Compound	Space group	Method	Formation energy referenced to the Pm phases of Ge4SeTe3 and Ge4SeS3 [meV atom⁻¹]
Ge4SeTeS2	Pm	rVV10	23.36